Calculated properties

[r2SCAN] ordered Zr0.5Ti0.5N (space group #141): formation energy = -1.88 eV/atom
[r2SCAN+rVV10] La4Mg2N4S (space group #164): bulk modulus = 116 GPa
[r2SCAN] Sr6CaBi2F10 (space group I4/mmm): least plasma energy over polarisations = 0.00 eV, ratio of the second-greatest to the greatest of the three principal plasma energies = 1, share of sunlight that a flat surface absorbs = 50 %, transmittance of daylight through a film 10 nm thick = 99 %, plasmonic quality −ε1/ε2 at 633 nm = 0.00, reflectance at 633 nm = 61 %
[r2SCAN+D4] Bi6HfTe2 (space group #164): formation energy = -0.28 eV/atom
[r2SCAN+rVV10] Cu3In (space group #225): volume = 13.6 Å³/atom
[HSE06] GeNaO4Sm (space group #62) (remark: without spin-orbit coupling): density-of-states mass of the electrons in HSE06 = 0.44 mₑ, complexity factor of the electrons in HSE06 = 1, electron mass in HSE06, in the lightest direction = 0.43 mₑ, electron mass in HSE06, in the heaviest direction = 0.48 mₑ, least vertical distance from the electrons' band to the next, near its edge, in HSE06 = 1.16 eV, assured complexity factor of the electrons in HSE06 = 1
[r2SCAN] Chevrel-phase KMo6S8: largest atomic moment = 0.12 μB, size of the spin polarisation at Fermi level = 40 %
[r2SCAN] Nb5ReTi4 (space group #83): volume = 17.1 Å³/atom
[r2SCAN+rVV10] InOS2Sb (space group #62): volume = 21.6 Å³/atom
[r2SCAN+rVV10] Bi2Mg (space group #98) (remark: with spin-orbit coupling): energy above competing phases = 75 meV/atom
[r2SCAN+U] Cu3AsO3 (space group I-43d): formation energy = -0.79 eV/atom
[r2SCAN+rVV10] Cs3Ge2Pb2Rb (space group #122): magnetic moment = 0.00 μB/atom